Calculated properties

A Ta-for-W substitution in 2H-WSe₂ was studied in DD-RSH-CAM, where its nearest-neighbour Ta–Se distance, charge state 0 equals 2.55 Å and its Ta dopant offset from the lattice site at q = 0 equals 0.01 Å.
Within HSE06, interstitial Ta in α-GeSe (Pnma) (remark: this charge state isn't settled) is found to have a nearest-neighbour Ta–Se distance, charge state +4 of 2.52 Å, a nearest-neighbour Ta–Se distance, charge state +3 of 2.37 Å, a nearest-neighbour Ta–Se distance, charge state +1 of 2.45 Å and a nearest-neighbour Ta–Se distance, charge state -1 of 2.47 Å.
Within r2SCAN, an interstitial Ta atom in ZnSe is found to have a nearest-neighbour Ta–Se distance, charge state +3 of 2.70 Å, a nearest-neighbour Ta–Zn distance, charge state +2 of 2.71 Å and a nearest-neighbour Ta–Zn distance, charge state +1 of 2.51 Å.